DFT results

compound, space group, theory, mean Hf Bader volume [Å³], mean Ag Bader volume [Å³], mean N Bader volume [Å³]
Hf₃AgN, "Cmcm, No. 63", r²SCAN, 15.8, 25.1, 12.1